First-principles data

The (0001) facet of Mg2Pt2BiSb (#160) was studied in RPBE (remark: on the Mg side of (0001), nearest to Pt), where its dissociative adsorption barrier of gas-phase H2 (RPBE) equals 0.57 eV, its DFT-RPBE transition state energy for dissociative chemisorption of H2 equals 0.57 eV and its RPBE dissociative adsorption energy of H2 (adjacent fragments) equals -0.12 eV.
Within r²SCAN+rVV10, Li2PbZnO4 (I-42m) is found to have a density of 6.08 g cm⁻³, a signed distance to the hull of all other phases (positive above) of 40 meV per atom and a cohesive energy (E_coh) of 4.03 eV/atom.
Zr2PTe2 (#166) was studied in vdW-DF3-opt2, where its density equals 6.36 g cm⁻³, its signed distance to the hull of all other phases (positive above) equals -37 meV per atom and its electronic DOS g(EF) equals 0.41 per eV per atom.
The (001) facet of Ag3Sb (#59) was studied in r²SCAN, where its surface energy γ equals 0.5 J/m^2.
Within r²SCAN, NdMgNi4 (#216) is found to have a ΔEf of -0.3 eV/atom.
Within r²SCAN+rVV10, LaGeI (#164) is found to have a net spin moment of 0.0 μ_B/atom.
CaTi(BO3)2 (#163) was studied in r²SCAN, where its density equals 3.25 g cm⁻³, its signed distance to the hull of all other phases (positive above) equals 15 meV per atom and its cohesive energy (E_coh) equals 6.66 eV/atom.
Within r²SCAN+rVV10, the (110) facet of Tl2ZnSe4 (#1) is found to have an ionisation energy I at the semilocal level of 4.99 eV and an electron affinity at the semilocal level of 4.14 eV.